{"formula": "Ti2CrCN2", "sg": "P-3m1, trigonal", "case": "(11-20) plane strained biaxially by -2.25%, remaining dimensions unchanged", "xc": "PET-OMat-S (machine-learned potential)", "energy difference ΔE with respect to the unstrained lattice [meV per atom]": 18.73, "avg. in-plane stress (+ = tension) [GPa]": -14.81}
{"formula": "KRb3Ni2O4", "sg": "Amm2, orthorhombic", "case": "biaxial ε∥ = -1.2%, (001) plane", "xc": "SevenNet-l3i5 (machine-learned potential)", "energy difference ΔE with respect to the unstrained lattice [meV per atom]": 0.964, "avg. in-plane stress (+ = tension) [GPa]": -0.576}
{"formula": "ordered SnS0.5Se0.5", "sg": "R-3m, rhombohedral", "case": "biaxial ε∥ = -1.5%, (11-20) plane", "xc": "PET-OMat-S (machine-learned potential)", "energy difference ΔE with respect to the unstrained lattice [meV per atom]": 3.088, "avg. in-plane stress (+ = tension) [GPa]": -1.298}
{"formula": "CsYCdSe3", "sg": "Cmcm", "case": "-1% biaxial strain in the (010) plane", "xc": "GGA-PBE", "energy difference ΔE with respect to the unstrained lattice [meV per atom]": 1.537, "avg. in-plane stress (+ = tension) [GPa]": -0.684}